Calculated properties

Q: What does ωB97M-V//ωB97X-D3(BJ) give for the electron-induced ion-pair dissociation of gaseous InCl₃(PH₃) into PH₃⁺ and InCl₃⁻ (remark: not checked against measurements)?
A: The 0 K thermochemical limit for the reaction is 8.09 eV.

Q: What does RPBE give for the dangling bond of a carbon antisite (top-layer silicon site, bonded to three carbon atoms) near the polar-face 4H-SiC–SiO₂ interface of model 4 (0.9 Å into the 4H-SiC from interface 1, the Si face, (0001), of 4H-SiC against SiO2, total charge 0, reaction: C-H + H2O → C-OH + H2) (remark: one path at one site in one model; not checked against measurements)?
A: The IS energy vs. isolated neutral passivated site + H₂O(g) is 0.81 eV and the saddle-point energy measured from the neutral passivated site and a gas-phase H₂O molecule at infinite separation is 5.21 eV.

Q: What does DD-RSH-CAM + a hydrogenic model with r2SCAN's band mass give for As in an interstitial position in indium nitride (remark: an unsure finite-size correction; a lower state may be missing; this method missed its lab check)?
A: The (3+/2+) triple donor level above the valence band is 0.63 eV, the (3+/2+) triple donor level below the conduction band is 0.05 eV, the (2+/1+) double donor level above the valence band is 0.66 eV, the (2+/1+) double donor level below the conduction band is 0.02 eV, the (1+/0) donor level above the valence band is 0.68 eV and the (1+/0) donor level below the conduction band is 0.00 eV.

Q: What does HSE06 (relaxed in HSE06) + transition-state theory with r2SCAN prefactors give for (H₂)_i in a-InGaO (In:Ga = 1:2) (void-adjacent site average) (remark: a learned potential made the glass; not checked against measurements)?
A: The common logarithm of the H₂ jump rate over the lowest barrier, per second, 100 °C, charge state 0 is -1.7, the common logarithm of the H₂ jump rate over the lowest barrier, per second, 250 °C, charge state 0 is 2.3 and the common logarithm of the H₂ jump rate over the lowest barrier, per second, 400 °C, charge state 0 is 4.5.

Q: What does ωB97X-D3(BJ) give for the vapor-phase ligand metathesis of Co(CH₂CHCH₂)(CO)₃ with Zn(C₂H₅)₂ giving Co(C₂H₅)(CO)₃ and Zn(CH₂CHCH₂)(C₂H₅)?
A: The entropy of the singlet transition state relative to the separated reactants at 298 K and 1 bar is -196.2 J/(mol K) and the zero-point energy of the singlet transition state relative to the separated reactants is 3.9 kJ/mol.

Q: What does r2SCAN+rVV10 give for a 4-atom Ir cluster on Si(111), with one CH3 on each top Si atom (lowest heaped or upright form)?
A: The shortest Ir-Ir bond length in the cluster is 2.29 Å, the nearest-neighbour distance to surface H is 1.87 Å, the Q_Bader of the cluster is -0.08 e, the Hirshfeld-partitioned net spin moment on the supported cluster is 2.0 Bohr magnetons and the E_adh (vs. isolated cluster at its as-adsorbed geometry, positive if bound) is 1.16 eV.

Q: What does ωB97M-V//r2SCAN+rVV10 give for an inhibitor layer of (dimethylamino)dimethyl(octyl)silane (bound by SiMe2(nOct)(NMe2) + H* → SiC10H23* + C2H7N) on methyl-terminated amorphous SiO₂ with residual OH (2.8 Si-CH₃ and 1.4 OH per nm²), a model of SiOCH (cell footprint 1.45 nm²) (remark: r2SCAN+rVV10 missed its lab check on layers' densities and losses; one more molecule would fit; one patch of a glass that a learned potential made; the slab may have a lower form)?
A: The ΔE_rxn per added molecule, 0 → 0.7 nm⁻² is -1.41 eV and the ΔE_rxn per added molecule, 0.7 → 1.4 nm⁻² is -0.34 eV.

Task: estimate the DFT-PBEsol result for polar orthorhombic Hf₀.₅Zr₀.₅O₂ (space group Pca2_1) with 3.12% of the cations replaced by Al and 1.56% of the anions replaced by F (σ = 0, one Zr₁₆Hf₁₅AlO₆₃F SQS supercell, coherent polarization reversal with polar/spacer layer exchange) (remark: not checked against measurements; another path to the same state is lower).
Answer: energy barrier to polarisation reversal, ΔEb 85.3 meV per formula unit

Task: estimate the scalar-relativistic r2SCAN result for an isolated pair of neutral Mn and Tc atoms (lowest electronic state found, classical scattering by the repulsive part of the potential, Mn striking Tc at rest, by laboratory energy) (remark: not checked against measurements).
Answer: nuclear stopping power per unit atomic number density at 156 eV 254 eV Å², nuclear stopping power per unit atomic number density at 468 eV 501 eV Å², nuclear stopping power per unit atomic number density at 1561 eV 970 eV Å² and nuclear stopping power per unit atomic number density at 4683 eV 1530 eV Å²

Q: What does LAK on r2SCAN geometries give for an O atom (neighbours Ga at 1.84 Å (which has 4 O), In at 2.20 Å (5 O), In at 2.54 Å (6 O), In at 2.59 Å (5 O); 2.28 Å from the defect) at an O vacancy (charge +1; the missing O was bonded to 3 In and 1 Ga; nearest metals In at 1.9 Å, In at 2.1 Å, Ga at 2.2 Å, In at 2.7 Å and Ga at 3.3 Å) in amorphous In-Ga oxide (In:Ga = 2:1) (remark: a learned potential made the glass; this form is never the stable one in HSE06)?
A: The s-channel spin population in the atom's projector augmented-wave sphere is 0.005 electrons and the spin-up minus spin-down p occupancy of the atom's PAW sphere is 0.054 electrons.

Task: estimate the LDA on r2SCAN+rVV10 geometries result for a substrate-free ZrO₂ film with a thickness of 6 cation layers, cut parallel to the (001) plane of the polar Pca21 crystal (polarization along the c axis, (1×2) surface cell, 1 O²⁻ added to the positive side and 1 removed from the negative side per 53 Å²) (remark: not checked against measurements).
Answer: surface energy (mean of both faces) 2.05 J/m2, E_rel (reference: bulk monoclinic P21/c) 609.0 meV per cation, bulk energy difference ΔE, parent phase minus monoclinic (P21/c) phase 40.1 meV per cation and vacuum-level shift on going from the negatively to the positively polarised face -0.58 eV

Task: estimate the HSE06 ΔSCF result for an In atom (bonded to 5 O at 2.06 to 2.20 Å; 2.6 Å from the defect's centre; 3.2 Å into the amorphous In3GaZn2O8 from the interface) at N on O's site with added H (charge +3; spin moment 1 μB; 1.8 Å into the amorphous In3GaZn2O8 from the interface) in a stack of amorphous In₃GaZn₂O₈ capped with amorphous HfO₂ (remark: atoms' shifts narrowly missed their lab check; one small model of the interface; the mean of any spin-split line; includes a wider rearrangement of the stack; atoms move off their sites; a lower structure may be missing).
Answer: defect-induced shift in the In 3d binding energy of the same atom 0.78 eV